Computed values

According to DFT (r2SCAN), triclinic Li4TeO5 [P-1] has a bulk modulus K of 83 GPa. According to DFT (r2SCAN), monoclinic ordered Sr0.5Ca0.5NpO4 [P2/c] has an absolute value of the spin moment μ_S at the Np site (SOC included) of 0.87 μB. At the DFT (r2SCAN) level, Pt5Ga [Cmmm] shows a DOS at the Fermi level (SOC included) of 0.84 per eV per atom. At the r2SCAN+rVV10 level, orthorhombic Sr4AuN2 [Cmcm] shows a volume of 24.3 Å^3/atom.